First-principles data

Compound & Symmetry & System & Functional & Remark & Result \\
\hline
MoZn$_{3}$N$_{4}$ & Pmn2$_{1}$ & - & PBEsol+U & doubtful & electron effective mass 1.58 m_e \\
VTaN$_{2}$ & Cm & C substituting for N (site 2 of 6), C doping level: 8.33% & r²SCAN & - & lattice constant a 10.16 Å; lattice constant b 5.626 Å; lattice constant c 5.077 Å; mean distance from the doped site to its 5 nearest neighbours 2.083 Å; change in volume per atom 0.350 % \\
aluminum nitride & - & neutral interstitial H, simulation box of 48 atoms & DFT-LDA & - & net spin moment of the cell 1 μB; largest spin moment on one atom 0.401 μB \\
GaInNAs(11-20) surface & P3m1 & d$_{slab}$ = 7.5 Å & PET-MAD-S 1.6 (machine-learned potential) & - & surface energy 0.55 J/m2 \\